Computed values

beta-Ga2O3, H–vacancy defect pair (H_i–V_Ga) | PBE0 (remark: v_Ga–H_i can rearrange into a lower defect) | transition level ε(2-/-) measured from the VBM 2.54 eV
NZP-type SrZr4P6O24, Tb on the Sr site (Tb_Sr) | r²SCAN with HSE06 band edges (remark: 4f levels left out) | transition level ε(0/+) measured from the VBM 5.25 eV | transition level ε(0/+) measured down from the CBM 1.16 eV | transition level ε(-/0) measured from the VBM 5.91 eV | transition level ε(-/0) measured down from the CBM 0.50 eV
Mo3TlSe3(10-10) surface (space group P6_3/m), top layer Se, then Tl | r2SCAN | surface energy γ 0.14 J/m²
zinc-blende ZnS (space group F-43m), vacancy–Ag defect pair (V_Zn–Ag_Zn) | r2SCAN (remark: the host may rearrange around Ag_Zn–v_Zn(0); Ag_Zn–v_Zn can rearrange into a lower defect) | transition level ε(-/0) measured from the VBM 0.34 eV
Pt2MnSe6 (space group C2/m) | r²SCAN+rVV10 | single-layer ionisation potential 5.70 eV | electron affinity EEA of the free-standing monolayer 4.87 eV | layer thickness d (between outermost atomic centres) 2.75 Å | interlayer distance in the bulk crystal 5.85 Å | shortest interlayer contact distance d_min 3.76 Å
beta-Si3N4, O–C defect pair (O_N–C_N) | PBE0 | Eb (C_N^+ + O_N^+ → (C_N–O_N)^2+, positive if bound) -0.51 eV | Eb (C_N^0 + O_N^+ → (C_N–O_N)^+, positive if bound) -0.04 eV | Eb (C_N^- + O_N^+ → (C_N–O_N)^0, positive if bound) 0.81 eV
RbNa2BO3 (space group Pmmn), O vacancy, site 4f at 0.54 0.25 0.66, in the growth that favours it most | r²SCAN with HSE06 band edges (remark: further charges may be stable) | defect formation energy E^f for a mid-gap Fermi level 1.19 eV
monoclinic HfO2 (space group P21/c), La on Hf's site next to interstitial Li | PBE0 | Eb (La_Hf^0 + Li_i^+ → (La_Hf–Li_i)^+, positive if bound) 0.24 eV | Eb (La_Hf^- + Li_i^+ → (La_Hf–Li_i)^0, positive if bound) 0.36 eV
V4MnCoO12(0 1 1) surface (space group P1), top layer 4 O, then 2 V and 2 O, from the bulk band edges | r²SCAN+U | electron affinity 6.07 eV
CdSbS2Cl (space group Pnma), Cl vacancy | DD-RSH-CAM (remark: further charges may be stable) | transition level ε(-/+) measured from the VBM 2.05 eV | transition level ε(-/+) measured down from the CBM 0.60 eV
SrCu(OH)4·H2O(1 0 0) surface (space group P2/c), top layer H, then O and H and, on the other side, top layer H, then H and O | r2SCAN | average surface formation energy 0.28 J/m² | position of filled surface states above the valence band edge 0.13 eV | average tensile surface stress (τ11 + τ22)/2 0.2 N/m
Ti3Ba4O10(0 0 1) surface (space group I4/mmm), top layer BaO, then TiO2 | r2SCAN | surface energy γ 0.39 J/m²
GaAl4Sb5 (space group Imm2), Sb vacancy, site 2b at 0 0.5 0.75, in the growth that favours it most | r²SCAN+rVV10 with HSE06 band edges (remark: further charges may be stable) | formation energy at the VBM for charge state -3 5.54 eV
C3H3InO6 (space group P6_3), Cl on the O site (Cl_O), multiplicity 6, Wyckoff letter c, fractional position 0.02, 0.58, 0.76 | HSE06 (remark: further charges may be stable) | transition level ε(-/+) measured from the VBM 3.89 eV | transition level ε(-/+) measured down from the CBM 2.91 eV
Ca5P8 (space group C2/m), Ge on P's site, site 4i at 0.45 0 0.34 | DD-RSH-CAM | transition level ε(-/+) measured from the VBM 0.20 eV | transition level ε(-/+) measured down from the CBM 1.78 eV
CrPSe3S(1 1 -1) surface (space group C2/m), top layer Se, then Se, P and Cr, from the bulk band edges | r²SCAN+rVV10 | electron affinity 5.22 eV
RuCo (space group Pmma), V_Co migration, path: the easiest | r²SCAN on a learned potential's paths | diffusion barrier 1.78 eV
Ge, V migration by the interstitial mechanism, diamond-cubic, charge +2, unpaired electrons: 3 | RPA+ on r²SCAN's orbitals (remark: r2SCAN's gap at that k-point is only 0.47 eV in one structure, and the RPA is unsure at small gaps) | migration energy for three-dimensional diffusion 1.03 eV
ilmenite-type SnTiO3, electron self-trapping | r²SCAN+rVV10 | self-trapping energy 0.37 eV | trap level below the conduction band edge 1.05 eV | energy cost of the lattice distortion 0.68 eV | activation energy for hopping 0.16 eV
scheelite-type LuVO4 (space group I41/a), interstitial H | HSE06 | transition level ε(0/+) measured from the VBM 2.57 eV | transition level ε(0/+) measured down from the CBM 1.61 eV
Nd2CoMnO6 (space group P21/c), (010) surface, ending in O over O and Nd | r²SCAN+U | change in distance of the outermost O atoms from the slab midplane on relaxation -0.24 Å
thortveitite-type Mg2As2O7(0 1 0) surface, top layer Mg, then 2 O | r2SCAN | computed surface gap 3.92 eV
Ba2Sc2B4O11 (space group C2/c), O-site vacancy (V_O), site (0.01, 0.22, 1.0), multiplicity 8, Wyckoff letter f | r²SCAN with HSE06 band edges (remark: further charges may be stable) | zero-phonon line (ZPL) for hole capture at q = 0 3.31 eV | reorganization energy for hole capture by the q = 0 defect 1.58 eV | mean phonon energy of the q → q + 1 hole-capture transition with q = 0 86 meV | classical hole capture barrier (q = 0) 0.47 eV | peak emission energy Eem for hole capture at charge 0 (if radiative) 1.72 eV | emission FWHM at room temperature for hole capture in charge state 0 0.90 eV
Na2ZrCl6 (space group R-3) | r²SCAN+rVV10 | E_hull 0.0 meV per atom | cohesive energy per atom 3.97 eV per atom | D_calc 2.53 g/cm^3 [lab value: Na2ZrCl6 (P-3m1): density 2.34 g/cm³]